First-principles data

When ordered Sc0.5Ga0.5N (P4/mmm) (under uniaxial strain of -2.4% in the [100] direction) is calculated with DFT (LDA), the atomic volume is 10.1 Å³/atom. When Mg1 O3 Zn2 (Cmc2_1) is calculated with rigid-ion Morse (force field), the atomic volume is 11.8 Å³/atom. We ran r²SCAN+rVV10 on Cd1 Se2 Sn1 (P-6m2) (at 1.5 gigapascals) and found that its atomic volume is 31.7 Å³/atom. When HfZrI8 (P2) is calculated with SevenNet-0+D3(BJ) (machine-learned potential), the atomic volume is 38.3 Å³/atom.